Computed values

Calculations on a (101) slab of Zr2Zn3Ga [Fmmm, No. 69] with r2SCAN yield a work function of 3.75 eV.
With r2SCAN, we obtain for a (116) slab of MgPd2Au [I4/mmm, No. 139] a work function of 4.49 eV.
With r2SCAN, we obtain for the (01-12) surface of Zr2Ti3Os [R-3m] a work function of 3.53 eV.
With r2SCAN, we obtain for a (110) slab of Mn4Al11 [P-1, No. 2] a work function of 4.02 eV.
Calculations on a (103) slab of Ga2SbTe3 [Immm, No. 71] with RPBE yield a work function of 4.46 eV.
With r2SCAN, we obtain for a (061) slab of Nb3Be2B4 [Cmmm, No. 65] a work function of 4.50 eV.
With r2SCAN, we obtain for a (11-21) slab of C40 tantalum disilicide a work function of 4.40 eV. When TaSi2 (P6222) is measured, the work function is 4.71 eV (298 K).
With r2SCAN, we obtain for the (130) surface of Zr3SiC [Cmcm] a work function of 3.90 eV.